Simulation summary

an O vacancy with added 2 H near the interface of amorphous Al2O3 on amorphous SiO2, 1.7 Å into the amorphous SiO2 from interface 1 / HISS (remark: one site in one model; shallow levels aren't counted; the passivant doesn't stay bonded at the defect; includes a wider rearrangement of the stack) / equilibrium trap charge state with EF at Ev of a-Al2O3: 4 e / equilibrium defect charge in the n-type limit, EF = EC of amorphous Al2O3: 0.00 e